Within r²SCAN, SnAuPd3Sr2Ge3 in #8 is found to have a DOS within ~0.4 eV of E_F of 0.448 states/eV per atom and an E_mix (ref. Sr2Pd4SnGe3 and Sr2Au4SnGe3, both P-4m2) of -0.780 meV/atom.
Within mBEEF, Fe2CaSiP in #107 is found to have a DOS within ~0.4 eV of E_F of 0.692 states/eV per atom.
Within r2SCAN+SOC, neutral Ta_Hf (site 2 of 3) in Ta2Hf5C7 in #2 (28 atoms/cell) is found to have a DOS within ~0.4 eV of E_F of 0.212 states/eV per atom.
Within GGA-PBEsol, neutral Mo_Zr (3-fold site) in MoZrCN in #143 (36 atoms/cell) is found to have a DOS within ~0.4 eV of E_F of 0.404 states/eV per atom.